LDA + Landauer transport gives Co on the Ru site at the Σ3 (111)[1-10] symmetric tilt grain boundary of CsCl-type RuAl (6.49 at/nm² of solute) (remark: the same calculation in r2SCAN missed its lab check on pure metals' clean boundaries; the functionals differ widely on the added resistance; what a magnetic solute adds depends strongly on the functional; the functionals differ on the solute's moment; may not be converged; its magnetic state is unsure) a specific resistance added to the clean boundary's of -0.54 fΩ m², a specific resistance of 0.950 fΩ m², a mean electron reflection probability of 56.8 % and a Landauer conductance per area of 0.5980 ×10¹⁵ S/m².

r²SCAN gives the complex formed by an interstitial hydrogen atom and an interstitial hydrogen atom in anatase TiO2 in I4_1/amd, no. 141 (charge +2, atom: Ti with 6 O at 1.90 to 2.20 Å, 2.6 Å from the defect) a Bader charge of Ti (ground state) of 2.33 e and a change in the Bader charge of Ti (from the perfect crystal) of 0.00 e.